Calculated properties

With HSE06 hybrid DFT, we obtain for the In2 Ir1 (101) surface in I4/mcm (12.8 Å film) (remark: doubtful: it includes the strain energy of another functional's geometry) a surface energy σ of 0.90 J/m².
Calculations on the Ag5 Au3 (100) surface in I-4m2 (4.1 Å film) with EAM (force field) yield a surface energy σ of 1.02 J/m².
Calculations on the Cd4 Hg1 S1 Te4 (11-20) surface in R3m (4.5 Å film) with DFT-LDA (remark: doubtful: it includes the strain energy of another functional's geometry) yield a surface energy σ of 0.27 J/m².
Calculations on the (110) surface of CsAu2P in Cmcm (8.7 Å film) with BLYP (remark: doubtful: it includes the strain energy of another functional's geometry) yield a surface energy σ of 0.36 J/m².
Calculations on the (110) surface of rock-salt ZnO in Fm-3m (9.1 Å film) with rigid-ion Morse (force field) yield a surface energy σ of 1.94 J/m².
Calculations on the Mo1 Ni5 Pt6 (001) surface in Immm (11.4 Å film) with PET-OMat-S (machine-learned potential) yield a surface energy σ of 2.03 J/m².
Calculations on the (110) surface of TiVC in I-42d (9.7 Å film) with WC (remark: doubtful: it includes the strain energy of another functional's geometry) yield a surface energy σ of 3.28 J/m².
With DFT (PBEsol), we obtain for the (100) surface of Ni4Zn3Ge in I4/mmm (3.8 Å film) a surface energy σ of 1.64 J/m².
Calculations on the Ag3 In1 (100) surface in I4/mmm (8.3 Å film) with DFT-LDA (remark: doubtful: it includes the strain energy of another functional's geometry) yield a surface energy σ of 1.17 J/m².
With WC, we obtain for the Ga1 Mn1 Ni2 (100) surface in I4/mmm (3.7 Å film) (remark: doubtful: it includes the strain energy of another functional's geometry) a surface energy σ of 2.24 J/m².
Calculations on the Si1 Ti2 (11-20) surface in P6_3/mmc (8.8 Å film) with r2SCAN+rVV10 yield a surface energy σ of 2.22 J/m².
Calculations on the wurtsalt ZnZrN2 (11-20) surface (6.5 Å film) with PET-MAD-S 1.6 (machine-learned potential) yield a surface energy σ of 1.57 J/m².